[PBEsol] monoclinic intermetallic Ti2NbAl9 in C2/m, monoclinic, Vac_Al× (site 5 of 5), 36-atom cell: average DOS within approximately ±0.4 eV of the Fermi level = 0.460 states/eV per atom
[PBEsol] (100) monoclinic intermetallic Co3Pd4 surface in C2/m, monoclinic, 15.7 Å film (remark: doubtful: it includes the strain energy of another functional's geometry): E_surf = 2.10 J m-2